Calculations on a missing Ga atom next to Fe at the Ga position in wurtzite gallium nitride (space group P63mc) (charge -2, spin 3, about C1 symmetry, nucleus: Ga with 4 N at 1.93 to 1.95 Å, 3.21 Å from the atom with the most spin) with HSE (remark: the isotropic part lacks core polarization) yield a ⁶⁹Ga A-tensor eigenvalue of least magnitude of 4.72 MHz, a gallium-69 hyperfine parameter along the principal axis of second-strongest coupling of 5.39 MHz and a ⁶⁹Ga A-tensor eigenvalue of largest magnitude of 6.97 MHz.